Simulation summary

Within r2SCAN, CrMgSc₂C (P4/mmm) is found to have a net magnetic moment μ of 0.42 μB/atom. Within r2SCAN, Ag7Te2S2 (C2/m) is found to have an enthalpy of formation of -0.02 eV/atom. Within r2SCAN+rVV10, Sr₆N₂Te₃ (I4/mmm) is found to have an average Bader volume per Sr atom of 20.5 Å³, an average Bader volume per N atom of 23.6 Å³ and an average Bader volume per Te atom of 55.2 Å³. Within r2SCAN, Rh3PtGa2 (Pmc21) is found to have an imaginary part of the interband dielectric function at 3 eV of 13 and an imaginary part of the interband dielectric function at 5 eV of 6.8.